When an O atom (bonded to 1 In, 1 Ga and 2 Zn; 2.52 Å from the defect) at an O vacancy (charge 0; the missing O was bonded to 3 In and 1 Zn; nearest metals In at 1.3 Å, In at 2.1 Å, Zn at 2.2 Å, In at 2.9 Å and Ga at 3.0 Å) in amorphous InGaZnO4 (a-InGaZnO4) is calculated with r2SCAN (remark: not checked against measurements; a learned potential made the glass; with the core hole its sign may differ), the O 1s XPS binding energy shift (initial-state approximation) referenced to the mean of all O sites in the defect-free film is 0.57 eV and the change in the atom's initial-state O 1s binding energy on introducing the defect is 0.48 eV.
We ran r2SCAN on an O atom (bonded to 1 Ga and 2 Zn; 3.11 Å from the defect) at an O vacancy (charge 0; the missing O was bonded to 1 In and 3 Ga; nearest metals Ga at 1.4 Å, Ga at 1.5 Å, Ga at 2.4 Å, In at 2.4 Å and Ga at 3.2 Å) in amorphous In-Ga-Zn-O (In:Ga:Zn = 1:3:2) (remark: not checked against measurements; a learned potential made the glass; with the core hole its sign may differ) and found that its O 1s XPS binding energy shift (initial-state approximation) referenced to the mean of all O sites in the defect-free film is -0.33 eV and its change in the atom's initial-state O 1s binding energy on introducing the defect is -0.20 eV.
When an O atom (bonded to 1 Ga and 2 Zn; 3.32 Å from the defect) at interstitial H (charge -1; as a hydroxyl; nearest metals Zn at 2.3 Å, Zn at 2.6 Å, Zn at 2.6 Å, In at 2.7 Å and Ga at 3.0 Å) in amorphous In-Ga-Zn-O (In:Ga:Zn = 5:1:3) is calculated with r2SCAN (remark: not checked against measurements; a learned potential made the glass; it may ionize in a larger cell; metals trap two of the electrons, and in HSE06 such forms are almost never as stable as charge +1; without the cell's charged background, about 0.2 eV higher per unit of positive charge; with the core hole its sign may differ), the O 1s XPS binding energy shift (initial-state approximation) referenced to the mean of all O sites in the defect-free film is 0.60 eV and the change in the atom's initial-state O 1s binding energy on introducing the defect is -0.09 eV.
When an O atom (bonded to 1 In and 2 Ga; 3.15 Å from the defect) at an O vacancy holding one H (charge -1; as H on metal; the missing O was bonded to 3 In and 1 Zn; nearest metals Ga at 1.6 Å, In at 1.7 Å, In at 2.4 Å, Zn at 3.0 Å and In at 3.6 Å) in amorphous In-Ga-Zn-O (In:Ga:Zn = 2:1:1) is calculated with r2SCAN (remark: not checked against measurements; a learned potential made the glass; metals trap two of the electrons, and in HSE06 such forms are almost never as stable as charge +1; without the cell's charged background, about 0.2 eV higher per unit of positive charge; with the core hole its sign may differ), the O 1s XPS binding energy shift (initial-state approximation) referenced to the mean of all O sites in the defect-free film is -0.19 eV and the change in the atom's initial-state O 1s binding energy on introducing the defect is -0.09 eV.
We ran r2SCAN on an O atom (bonded to 1 In and 2 Ga; 3.53 Å from the defect) at an O vacancy (charge +2; the missing O was bonded to 2 In, 1 Ga and 1 Zn; nearest metals Zn at 2.5 Å, In at 2.8 Å, Ga at 2.8 Å, In at 3.3 Å and In at 3.5 Å) in amorphous In-Ga-Zn-O (In:Ga:Zn = 3:2:1) (remark: not checked against measurements; a learned potential made the glass; includes a lasting rearrangement of the glass; without the cell's charged background, about 0.2 eV higher per unit of positive charge; with the core hole its sign may differ) and found that its O 1s XPS binding energy shift (initial-state approximation) referenced to the mean of all O sites in the defect-free film is 0.17 eV and its change in the atom's initial-state O 1s binding energy on introducing the defect is 0.11 eV.
When an O atom (bonded to 1 In and 3 Ga; 2.70 Å from the defect) at an O vacancy holding one H (charge +1; as H on metal; the missing O was bonded to 3 In and 1 Ga; nearest metals Ga at 1.9 Å, In at 2.2 Å, In at 2.5 Å, In at 2.8 Å and In at 3.2 Å) in amorphous indium gallium oxide with an atomic In:Ga ratio of 1:1 is calculated with r2SCAN (remark: not checked against measurements; a learned potential made the glass; without the cell's charged background, about 0.2 eV higher per unit of positive charge; with the core hole its sign may differ), the O 1s XPS binding energy shift (initial-state approximation) referenced to the mean of all O sites in the defect-free film is 0.27 eV and the change in the atom's initial-state O 1s binding energy on introducing the defect is 0.06 eV.